Computed values

compound  symmetry  case  method  remark  result
M-YTaO4  C2/c  Pd substituting for Y, 1 in 4  DFT-LDA  -  total spin moment per cell 1 Bohr magnetons; maximum local spin moment 0.557 Bohr magnetons
Ba<sub>4</sub>As<sub>2</sub>ClI  P2/m  neutral As self-interstitial (As<sub>i</sub>), 32-atom supercell  HLE16  -  total spin moment per cell 1 Bohr magnetons; maximum local spin moment 0.310 Bohr magnetons
K<sub>4</sub>Na<sub>2</sub>AsBi  P-6m2  Sn on the Bi site (Sn<sub>Bi</sub>), 1/4 substitution  DFT (PBEsol)  doubtful: the moment doesn't fit the electron count, so bands are partly filled on this k-mesh  total spin moment per cell 1.25 Bohr magnetons; maximum local spin moment 0.204 Bohr magnetons
GeSe<sub>2</sub>  I-42d  Nb on the Ge site (Nb<sub>Ge</sub>), 1/10 substitution  DFT-LDA  -  total spin moment per cell 1 Bohr magnetons; maximum local spin moment 0.450 Bohr magnetons
In<sub>2</sub>Ga<sub>4</sub>P<sub>3</sub>As<sub>3</sub>  P-4m2  neutral interstitial H atom (H<sub>i</sub>), 24-atom supercell  DFT (r2SCAN)  doubtful: two programs disagree under PBEsol  total spin moment per cell 1 Bohr magnetons
ZnBr<sub>2</sub>  P4<sub>2</sub>/nmc  Cu on the Zn site (Cu<sub>Zn</sub>), 1/8 substitution  TASK  -  total spin moment per cell 1 Bohr magnetons; maximum local spin moment 0.501 Bohr magnetons
Cs<sub>3</sub>RbAu<sub>2</sub>Sb<sub>2</sub>  Pm  Se on the Sb site (Se<sub>Sb</sub>) (site 2 of 2), 1/8 substitution  DFT (r2SCAN)  doubtful  total spin moment per cell 0.250 Bohr magnetons; maximum local spin moment 0.020 Bohr magnetons
Ba2LaRuO6  P-1, #2  Lu incorporated on the Ba sublattice, with 12.5% lutetium  WC  not the ground state  total spin moment per cell 11 Bohr magnetons; maximum local spin moment 1.823 Bohr magnetons
HfS<sub>3</sub>  P2<sub>1</sub>/m  Ga on the Hf site (Ga<sub>Hf</sub>), 1/8 substitution  r2SCAN+rVV10  -  total spin moment per cell 1 Bohr magnetons; maximum local spin moment 0.142 Bohr magnetons
SrAl<sub>2</sub>As<sub>2</sub>  R-3m  Ge on the Al site (Ge<sub>Al</sub>), 1/14 substitution  r2SCAN+D3(BJ)  -  total spin moment per cell 1 Bohr magnetons; maximum local spin moment 0.135 Bohr magnetons
InScO<sub>3</sub>  R3m  neutral Sc-site vacancy (V<sub>Sc</sub>), 35-atom supercell  DFT-LDA  -  total spin moment per cell 3 Bohr magnetons; maximum local spin moment 0.681 Bohr magnetons
Cs<sub>2</sub>MnZnF<sub>6</sub>  Fm-3m  Al on the Zn site (Al<sub>Zn</sub>), 1/4 substitution  optPBE-vdW  doubtful: the moment doesn't fit the electron count, so bands are partly filled on this k-mesh  total spin moment per cell 19.54 Bohr magnetons; maximum local spin moment 4.500 Bohr magnetons
CoAg<sub>2</sub>Al<sub>2</sub>  I4mm  Cd on the Al site (Cd<sub>Al</sub>) (12-fold site), 1/10 substitution  DFT (r2SCAN)  doubtful  total spin moment per cell 5.075 Bohr magnetons
LuVO4  C2/c  Pt substituting for Lu, 1 in 4  r2SCAN+D3(BJ)-ATM  -  total spin moment per cell 1 Bohr magnetons; maximum local spin moment 0.504 Bohr magnetons
ordered AlP<sub>0.5</sub>As<sub>0.5</sub>  P3m1  neutral P-site vacancy (V<sub>P</sub>) (site 2 of 4), 64-atom supercell  DFT (PBEsol)  doubtful: the moment doesn't fit the electron count, so bands are partly filled on this k-mesh  total spin moment per cell 0.556 Bohr magnetons; maximum local spin moment 0.046 Bohr magnetons
ordered Ga<sub>0.125</sub>Al<sub>0.875</sub>P  P3m1  neutral P-site vacancy (V<sub>P</sub>) (site 2 of 8), 48-atom supercell  DFT (r2SCAN)  -  total spin moment per cell 1 Bohr magnetons; maximum local spin moment 0.113 Bohr magnetons
rutile GeO<sub>2</sub>  P4<sub>2</sub>/mnm  Bi on the Ge site (Bi<sub>Ge</sub>), 1/8 substitution  DFT (PBEsol)  doubtful  total spin moment per cell 0.110 Bohr magnetons; maximum local spin moment 0.027 Bohr magnetons
FeSi-type RuSi  -  Cr on the Ru site (Cr<sub>Ru</sub>), 1/16 substitution  DFT (r2SCAN)  -  total spin moment per cell 2 Bohr magnetons; maximum local spin moment 2.316 Bohr magnetons
LaZn<sub>3</sub>N<sub>3</sub>  P6<sub>3</sub>/mmc  neutral La-site vacancy (V<sub>La</sub>), 42-atom supercell  DFT (PBEsol)  doubtful  total spin moment per cell 0.246 Bohr magnetons; maximum local spin moment 0.029 Bohr magnetons
NpAl<sub>3</sub>  Pm-3m  neutral Np-on-Al antisite (Np<sub>Al</sub>), 32-atom supercell  DFT (PBEsol)  doubtful  total spin moment per cell 0.213 Bohr magnetons; maximum local spin moment 3.409 Bohr magnetons
ZnO  R3m  neutral Zn-site vacancy (V<sub>Zn</sub>) (site 3 of 3), 24-atom supercell  DFT (r2SCAN)  -  total spin moment per cell 1.999 Bohr magnetons; maximum local spin moment 0.379 Bohr magnetons
SrBi<sub>2</sub>O<sub>6</sub>  P-31m  Ti on the Bi site (Ti<sub>Bi</sub>), 1/6 substitution  r2SCAN+D3(BJ)-ATM  -  total spin moment per cell 1 Bohr magnetons; maximum local spin moment 0.158 Bohr magnetons
trilayer nickelate La<sub>4</sub>Ni<sub>3</sub>O<sub>8</sub>  -  Cr on the Ni site (Cr<sub>Ni</sub>) (site 1 of 2), 1/6 substitution  hybrid DFT (HSE06)  -  total spin moment per cell 8 Bohr magnetons
Ag<sub>3</sub>PSe<sub>4</sub>  Pmn2<sub>1</sub>  Mn on the Ag site (Mn<sub>Ag</sub>) (site 2 of 2), 1/12 substitution  DFT (r2SCAN)  -  total spin moment per cell 4 Bohr magnetons; maximum local spin moment 4.124 Bohr magnetons
CaSc<sub>4</sub>NiO<sub>8</sub>  R3m  Cl on the O site (Cl<sub>O</sub>) (next to 1 Ni and 3 Sc), 1/16 substitution  TM  -  total spin moment per cell 3 Bohr magnetons; maximum local spin moment 1.594 Bohr magnetons
davemaoite (CaSiO<sub>3</sub>)  Pm-3m  Bi on the Si site (Bi<sub>Si</sub>), 1/8 substitution  r2SCAN+rVV10  -  total spin moment per cell 0.926 Bohr magnetons; maximum local spin moment 0.156 Bohr magnetons
Pd<sub>3</sub>ZnO<sub>6</sub>  Cmmm  Cu on the Zn site (Cu<sub>Zn</sub>), 1/4 substitution  r2SCAN+D3(BJ)-ATM  -  total spin moment per cell 1 Bohr magnetons; maximum local spin moment 0.631 Bohr magnetons
MgCdZn<sub>2</sub>O<sub>4</sub>  Cmmm  N on the O site (N<sub>O</sub>) (next to 2 Cd, 2 Mg and 2 Zn), 1/16 substitution  DFT (r2SCAN)  -  total spin moment per cell 1 Bohr magnetons; maximum local spin moment 0.595 Bohr magnetons
bridgmanite (MgSiO3)  Pnma  Hf substituting for Mg, 1 in 8  DFT (PBEsol)  doubtful: the moment doesn't fit the electron count, so bands are partly filled on this k-mesh  total spin moment per cell 1.187 Bohr magnetons; maximum local spin moment 0.665 Bohr magnetons
InGa5S6  P3m1  Pb substituting for In, 1 in 4  r2SCAN+rVV10  doubtful: the moment doesn't fit the electron count, so bands are partly filled on this k-mesh  total spin moment per cell 0.778 Bohr magnetons; maximum local spin moment 0.153 Bohr magnetons
K<sub>2</sub>WO<sub>3</sub>S  P-1  Ta on the W site (Ta<sub>W</sub>), 1/4 substitution  TASK  -  total spin moment per cell 1 Bohr magnetons; maximum local spin moment 0.374 Bohr magnetons
CdVO<sub>3</sub>  Pnma  neutral O-site vacancy (v<sub>O</sub>) (1-fold site), 40-atom supercell  DFT (r2SCAN)  -  total spin moment per cell 8 Bohr magnetons; maximum local spin moment 0.820 Bohr magnetons